Simulation summary

## MgCN2 (magnesium cyanamide) (R-3m, no. 166), tantalum at the magnesium position, 1 out of 16
AM05 results
net spin moment of the cell: 3 μB
largest spin moment on one atom: 1.099 μB

## CuO4Sn3, phosphorus at the oxygen position (next to 4 Sn) in a sheet, 1 out of 16
SevenNet-l3i5 (machine-learned potential) results
substitution energy: 3.45 eV